DFT results

r2SCAN on HSE06 geometries run on HfO2 (hafnium dioxide) in Pca21, scandium incorporated on the hafnium sublattice next to titanium incorporated on the hafnium sublattice, charge 0, spin 1/2, about C1 symmetry, nucleus: O with 1 Ti at 2.03 Å and 2 Hf at 2.08 to 2.16 Å, 2.56 Å from the atom with the most spin (remark: a lower, rearranged state exists; the electron may be partly the host's own) finished: quadrupolar coupling constant χ of oxygen-17 = -1.46 MHz, integrated spin magnetization in the atom's Voronoi volume = 0.090 electrons
HSE06 hybrid DFT run on β-gallia in C2/m, strontium incorporated on the gallium sublattice, charge +2, spin 3/2, on the Ga site with 6 O at a mean 2.00 Å, about Cs symmetry, nucleus: O with 2 Ga at 1.87 Å and 1 Sr at 2.34 Å, 3.82 Å from the atom with the most spin (remark: a lower, rearranged state exists; a state with opposed spins is lower; the ground state is unsure; the sign means little, as η is near 1) finished: quadrupolar coupling constant χ of oxygen-17 = -7.11 MHz, quadrupolar asymmetry parameter η_Q = 0.92
DD-PBE0 on HSE06 geometries run on rock-salt magnesium monoxide, fluorine incorporated on the oxygen sublattice next to fluorine incorporated on the oxygen sublattice, charge +1, spin 1/2, about D2h symmetry, nucleus: O with 6 Mg at 2.09 to 2.14 Å, 2.09 Å from the atom with the most spin, mean of 4 alike (remark: this charge is never the stable one; the sign means little, as η is near 1) finished: quadrupolar coupling constant χ of oxygen-17 = -0.19 MHz
r2SCAN on HSE06 geometries run on zircon-type hafnium(IV) silicate, nitrogen incorporated on the oxygen sublattice next to a silicon-on-hafnium antisite defect, charge -2, spin 1/2, about C1 symmetry, nucleus: O with 1 Si at 1.59 Å and 1 Hf at 2.07 Å, 2.81 Å from the atom with the most spin finished: quadrupolar coupling constant χ of oxygen-17 = -2.63 MHz, integrated spin magnetization in the atom's Voronoi volume = 0.047 electrons
r2SCAN on HSE06 geometries run on corundum (aluminium oxide), ruthenium interstitial defect, charge -1, spin 1/2, about C1 symmetry, nucleus: O with 4 Al at 1.88 to 2.11 Å and 1 Ru at 2.52 Å, 2.52 Å from the atom with the most spin (remark: this charge is never the stable one) finished: quadrupolar coupling constant χ of oxygen-17 = 2.37 MHz, integrated spin magnetization in the atom's Voronoi volume = 0.032 electrons
r2SCAN on HSE06 geometries run on bixbyite indium sesquioxide in Ia-3, osmium incorporated on the indium sublattice, charge +2, spin 3/2, on the In site with 6 O at a mean 2.18 Å, about S6 symmetry, nucleus: O with 1 Os at 1.97 Å and 3 In at 2.24 to 2.33 Å, 1.97 Å from the atom with the most spin, mean of 6 alike finished: quadrupolar coupling constant χ of oxygen-17 = -3.44 MHz, integrated spin magnetization in the atom's Voronoi volume = 0.117 electrons
r2SCAN on HSE06 geometries run on alpha-quartz silicon(IV) oxide in P3221, carbon incorporated on the silicon sublattice next to sulfur incorporated on the oxygen sublattice, charge +1, spin 1/2, about C1 symmetry, nucleus: O with 2 Si at 1.61 to 1.62 Å, 2.96 Å from the atom with the most spin finished: quadrupolar coupling constant χ of oxygen-17 = -4.84 MHz, integrated spin magnetization in the atom's Voronoi volume = 0.025 electrons
r2SCAN on HSE06 geometries run on cubic yttrium(III) oxide, iron incorporated on the yttrium sublattice, charge -2, spin 3/2, on the Y site with 6 O at a mean 2.28 Å, about C1 symmetry, nucleus: O with 4 Y at 2.22 to 2.29 Å, 3.72 Å from the atom with the most spin (remark: the sign means little, as η is near 1) finished: quadrupolar coupling constant χ of oxygen-17 = 0.96 MHz